At the r²SCAN on HSE06 geometries level, a Mn atom occupying a Ga lattice site in InGaZnO₄ (P2/m, #10) (Ga and Zn ordered in rows, charge +2, spin 1, about Cs symmetry, nucleus: O with 1 Mn at 1.82 Å and 3 In at 2.27 to 2.34 Å, 1.82 Å from the atom with the most spin) shows an electric quadrupole interaction constant eQV_zz/h of O-17 of -4.11 MHz and an integrated spin magnetization in the atom's Voronoi volume of 0.038 electrons.